crystal & symmetry & case & theory & remark & ΔH_f [eV atom⁻¹] \\
\hline
Sc2SnN & P63/mmc, hexagonal & - & MS0 & doubtful: it includes the strain energy of another functional's geometry & -1.4 \\
ordered Sn0.6Si0.4 & Imm2, orthorhombic & - & AM05 & doubtful: it includes the strain energy of another functional's geometry & 0.1 \\
xenotime-type ScAsO4 & - & - & DFT (LDA) & - & -2.5 \\
Ba2Ag3GaAl4 & P-4m2, tetragonal & - & DFT-PBEsol & - & -0.3 \\
CuPdAu7 & P312, trigonal & - & rMS-RPBEl & - & 0.0 \\
ordered In0.25Al0.75P & Cm, monoclinic & - & PBEsol+D3(BJ) & doubtful: it includes the strain energy of another functional's geometry & -0.4 \\
Ti3Co2Cu3 & P-62m & - & SevenNet-l3i5 (machine-learned potential) & doubtful: it relaxed to a cell whose proportions differ from the given one's by over 8% & -0.2 \\
Ni2CuSn4 & R-3m, rhombohedral & - & DFT-HSE06 & doubtful: it includes the strain energy of another functional's geometry & -0.2 \\
ordered Hf0.25Zr0.25Ti0.5S2 & C2/m, monoclinic & two-dimensional crystal, 1 layer & MACE-MPA-0+D3(BJ) (machine-learned potential) & - & -1.4 \\
ordered Hf0.75Zr0.25IrSb & P-42m, tetragonal & - & DFT (LDA) & - & -0.7 \\
Y5ZrN6 & C2/m, monoclinic & - & DFT-r2SCAN & - & -2.0 \\
VSe & Pnma, orthorhombic & - & SCAN & doubtful: it includes the strain energy of another functional's geometry & -0.6 \\
Y2RhNiAl & Imm2, orthorhombic & - & DFT (LDA) & doubtful: it includes the strain energy of another functional's geometry & -0.7 \\
ordered CdPtSi0.75Ge0.25 & Pm, monoclinic & - & DFT-PBEsol & - & -0.4 \\
InAl4AsSbP3 & Cm & - & DFT-HSE06 & - & -0.5 \\
Ta3W4Mo2 & P-3m1, trigonal & - & SCAN+rVV10 & doubtful: it includes the strain energy of another functional's geometry & -0.1 \\